Calculated properties

According to ωB97X-D3(BJ), the gas-phase reaction between RuO4 and NH3 yielding the addition product RuO3(NH2)(OH) (remark: a species has a lower, rearranged form) has a Hirshfeld charge at the Ru center of the product of 1.01 e.
At the ωB97X-V level, the gas-phase reaction RuO4 + HOSiH2OSiH2OH → RuO3(OSiH2OSiH2OH)(OH) (second reactant: a molecular model of a pair of neighbouring silanols; surface modeled: silica) (remark: the new group bends back onto the metal, which a surface may not allow; a species has a lower, rearranged form) shows a Hirshfeld charge at the Ru center of the product of 1.06 e.
According to ωB97X-D3(BJ), the gas-phase reaction RuO4 + SiCl(OSiH3)3 → RuO3(OSi(OSiH3)3)Cl (second reactant: a molecular model of a chloride; surface modeled: silica) (remark: a species has a lower, rearranged form) has a Hirshfeld charge at the Ru center of the product of 1.03 e and a net atomic charge on the product's reaction-site Si from Hirshfeld population analysis of 0.58 e.
At the ωB97X-D3(BJ) level, the gas-phase reaction Ru(cymene) + Si(NH2)4 → RuH(NHSi(NH2)3)(cymene) (second reactant: a molecular model of an amino group; surface modeled: silicon nitride; cymene: p-cymene) (remark: the new group bends back onto the metal, which a surface may not allow) shows a Hirshfeld charge at the Ru center of the product of 0.34 e.